Computed values

* decomposition of surface-bound CHC to surface-bound C2 and H on Ru(0001) with 3.9 coadsorbed CN per nm², lateral cell area: 1.02 nm²: harmonic transition-state theory on RPBE//rev-vdW-DF2 log10 k_fwd (s⁻¹) at 200 °C -0.7, log10 k_fwd (s⁻¹) at 300 °C 1.8, log10 k_fwd (s⁻¹) at 400 °C 3.5, 300 °C reverse rate constant per site at unit coverages, log10(k/s⁻¹) 8.3
* amorphous 1:3:6 indium-gallium-zinc oxide, In atom (neighbours O at 2.14, 2.17, 2.17, 2.17, 2.23 and 2.27 Å; nearest metal Zn at 3.01 Å; 7.01 Å from the defect) at an O vacancy (charge +1; the missing O was bonded to 1 In, 1 Ga and 1 Zn; nearest metals In at 2.1 Å, Ga at 2.2 Å, Zn at 2.4 Å, Zn at 3.2 Å and Ga at 3.2 Å): LAK on r2SCAN geometries (remark: a learned potential made the glass; it may ionize in a larger cell; this form is never the stable one in HSE06) l = 0 component of the spin population in the atom's PAW augmentation sphere 0.002 electrons, p-electron spin moment of the atom within its PAW sphere 0.000 electrons, atomic d spin population ρd within the PAW radius 0.000 electrons
* TiN(111) with a full layer of O in place of the next N layer, with adsorbed CHF3, non-dissociative adsorption, θ = 1.08 nm⁻²: r2SCAN+rVV10 (remark: not checked against measurements; an idealized termination) ΔE_ads (negative means binding) -0.23 eV
* anatase TiO2 with 1 Sr for Ti and 1 O vacancy in 12 formula units, lowest arrangement found, stress-free, space group P1, the ideal anatase cell's axes a ≤ b: DFT (LDA) (remark: not checked against measurements; the anatase cell is partly reconstructed) a-axis lattice constant 3.460 Å, b 3.677 Å, unit-cell edge length c 10.724 Å, formula unit volume Vfu 34.05 Å^3, max(abs(α − 90°), abs(β − 90°), abs(γ − 90°)) 3.4 °
* ZrHF⁺ formation from gas-phase ZrH2F (e⁻ + ZrH2F → ZrHF⁺ + H + 2e⁻): PBE0-D3(BJ)//ωB97X-D3(BJ) (remark: not checked against measurements) thermochemical threshold at 0 K 10.09 eV
* O interstitial in amorphous In-Zn-O (In:Zn = 2:1), incorporated as peroxide when the defect charge is 0, one O forming bonds of 2.11 and 2.23 Å to In, the other of 1.97 Å to Zn and 2.20 Å to In, Fermi level at the CB minimum, chemical potential set by ½O2: hybrid DFT (HSE06) (remark: a learned potential made the glass; not checked against measurements, and a related check on crystals missed; a single hole may be bound too weakly; one site in one model) formation energy at charge -1 0.74 eV
* bare W(110), reaction [C5H4N]* + Ru(EtCp)2 → EtCp* + [C5H4N]Ru(EtCp)* (Ru(EtCp)2 = bis(ethylcyclopentadienyl)ruthenium) at a full inhibitor layer of pyridine (bound by pyridine → C5H4N* + ½ H2; 4.7 per nm²), 1.48 nm² cell, gas at 10 Pa: transition-state theory on optB88-vdW//r2SCAN+rVV10 (remark: not checked against measurements; from a constrained structure, not a true saddle; with estimated vibrations) log10 of the rate constant from the adsorbed state in s⁻¹ at 250 °C -45.2
* GaEt3 adsorbed on dried amorphous SiO2, with strained, exposed Si and 1.4 free OH per nm², non-dissociative adsorption, θ = 0.69 nm⁻²: r2SCAN+rVV10 (remark: one small patch, and a learned potential made the glass; the surface is metastable, as it has a lower form; at best metastable, as a reacted form is lower in r2SCAN+rVV10) minimum Ga-O distance between adsorbate Ga and surface O 2.49 Å, largest change in d(Ga–C) from the free to the adsorbed molecule 0.018 Å